First-principles data

## Pd3CoPtNi5 (Pm)
DFT (PBEsol) results
net magnetic moment μ: 0.63 μB per atom

## CoZr₂As₂ (P6₃/mmc)
HSE06 hybrid DFT results
remark: without LO-TO splitting
highest Γ-point phonon frequency: 303 1/cm

## Mg2Al (Pnma)
DFT-LDA results
density of electronic states g(E) within roughly 0.4 eV on either side of the Fermi level: 0.395 states/eV per atom

## AlMo₃C₂ MAX phase
vdW-DF2 results
density of electronic states g(E) within roughly 0.4 eV on either side of the Fermi level: 0.744 states/eV per atom

## BeCaO2 (I-42d), +0.5% biaxial strain in the (001) plane
HSE06 hybrid DFT results
strong-absorption onset (α = 10 μm⁻¹): 7.430 eV
R at 589 nm: 7.836 %
refractive index at 589 nm: 1.778
imaginary refractive index (589 nm): 0.000
refractive index at 193 nm: 2.069
imaginary refractive index (193 nm): 0.000

## FeNb₃Y₂Ge₄ (C222)
v2-sregTM results
density of electronic states g(E) within roughly 0.2 eV on either side of the Fermi level: 0.462 states/eV per atom
spin polarization near EF: 35.03 %
maximum spin magnetic moment on a single atom: 2.476 μB

## Cu2InAlSe4 (Aem2)
AK13 results
optical transition energy (median): 4.484 eV

## RuCr₈ (I4/mmm), +1.5% biaxial strain in the (001) plane
r2SCAN meta-GGA results
density of electronic states g(E) within roughly 0.2 eV on either side of the Fermi level: 0.905 states/eV per atom
E(ε) − E(0): 9.425 meV/atom
mean in-plane normal stress in the tension-positive convention: 8.256 GPa